DFT results

BLaN$_2$ [R$\bar{3}$m, #166] (-2.25% biaxial strain parallel to (10$\bar{1}$0), zero out-of-plane strain) was studied in PBEsol, where its strain energy E$_s$ equals 14.09 meV atom⁻¹ and its average in-plane stress (tensile positive) equals -6.272 GPa. Within MEAM (force field), CoMn [Pm$\bar{3}$m, #221] (+2.4% equibiaxial strain in (110)) is found to have a strain energy E$_s$ of 10.25 meV atom⁻¹ and an average in-plane stress (tensile positive) of 5.724 GPa. ordered Ga$_{0.5}$Al$_{0.5}$N [Pmmn, #59] (+4.5% [010]/[001] shear strain) was studied in OFR2, where its strain energy E$_s$ equals 14.55 meV atom⁻¹ and its shear stress component equals 11.67 GPa. Within CHGNet 0.3.0 (machine-learned potential), Pd4InGaAl4 [C2/m] (-2% uniaxial strain along [001]) (remark: doubtful: it relaxed to a cell whose proportions differ from the given one's by over 8%) is found to have a strain energy E$_s$ of 0.892 meV atom⁻¹ and a σ$_{uniaxial}$ (tensile > 0) of -0.252 GPa.